Within a mean-field microkinetic model on rev-vdW-DF2 (worse than guessing on published processes), Mo deposition on an Mo(110) substrate by thermal ALD with sequential exposures to MoCl5 and then CH3CH2OH (doses: 10 Pa for 2 s then 100 Pa for 10 s, with 5 s purges) (remark: this model missed its lab check; no growth of Mo, with solid MoCl2 favoured; that may be false, as this functional puts deposition too far uphill) is found to have a net number of Mo atoms deposited per unit area per cycle at 100 °C of 0.00 atoms/nm², a net number of Mo atoms deposited per unit area per cycle at 200 °C of 0.00 atoms/nm², a net number of Mo atoms deposited per unit area per cycle at 300 °C of 0.00 atoms/nm² and a net number of Mo atoms deposited per unit area per cycle at 400 °C of 0.00 atoms/nm².